crystal & system & functional & remark & reaction energy referenced to isolated reactants, with the products fully separated [eV] \\
\hline
Si$_4$O$_5$N$_2$ on Si(001) & Si dangling bond (backed by three Si, a model of the Pb1 centre) near the interface, 1.0 Å into the Si from interface 2, total charge 0, reaction: Si• + H2 → Si-H + H & DFT-r2SCAN & one path at one site in one model; the same calculation in HSE06 missed its lab check & 1.32 \\